Ru4Pt3 [Imm2] was studied in DFT (PBEsol), where its V/N equals 14.0 Å³ per atom.